DFT results

Crystal  Space group  Case  Method  Surface formation energy [J/m^2]
CsBiHgTe$_3$ (010) surface  Cmcm, orthorhombic  -  r2SCAN+rVV10  0.28
Ca$_3$Pd$_2$Ga$_9$ (130) surface  Immm, orthorhombic  -  r2SCAN  1.04
Ti$_5$As$_3$ (021) surface  Pnma, orthorhombic  -  r2SCAN  1.52
orthorhombic Y2Mo3O12  Pbcn  (100) surface  r2SCAN  0.38
ZrRh (101) surface  Cmcm, orthorhombic  -  r2SCAN  1.80
MnFe4  Fmmm  (110) surface  r2SCAN  2.27
TiMn$_2$ Laves phase (10$\bar{1}$0) surface  -  -  r2SCAN  1.99
Ca$_5$ZnO$_6$ (131) surface  C2/m, monoclinic  -  r2SCAN+rVV10  0.90